SnZrHf₂Se₂S₆ (space group Cm) by SOGGA => calculated electronic band gap 0.00 eV